{"formula": "clean amorphous InGaZnO4", "case": "C atom (in C4H10Al; bonded to 3 H and C; C-C 1.54 Å) of reacted AlEt3 (split into C4H10Al (on O) and C2H5 (on Ga)), coverage = 0.86/nm2", "xc": "r2SCAN ΔSCF on r2SCAN+rVV10 geometries", "remark": "its lab check passed, but had no case like this; one small patch, and a learned potential made the glass; other products may be lower", "core-level C 1s binding energy (from the vacuum level of the adsorbate-free surface, calibrated to one measured line) [eV]": 290.25}
{"formula": "rutile TiO2 with 2 La for Ti and 1 O vacancy in 8 formula units", "case": "lowest arrangement found, (101) film clamped to the lattice of SnO2, space group P1, the ideal rutile cell's axes, single domain at 0 K and fixed strain", "xc": "PBEsol", "remark": "the same calculation in r2SCAN+rVV10 missed its lab check; the rutile cell is probably only metastable; the rutile cell is partly reconstructed; for one orientation of the dopants; undoped rutile TiO2 comes out much too soft", "lowest principal static permittivity": 15.6, "middle principal static permittivity": 24.4, "highest principal static permittivity": 31.2}